Computed values

| crystal | case | method | intrinsic atomic orbital charge on Hg [e] | intrinsic atomic orbital charge on the imidazole ligand [e] | mean intrinsic atomic orbital charge per water ligand [e] | intrinsic atomic orbital charge on the most positive H [e] |
|---|---|---|---|---|---|---|
| aqueous [Hg(C3H4N2)(H2O)5]²⁺ | distorted octahedral, singlet, ligand bound by 1 ring N, protonated at ring N; ligand, in any protonation state: imidazole | ωB97M-V/SMD//B3LYP-D4 with no outer waters | 1.47 | 0.25 | 0.06 | 0.441 |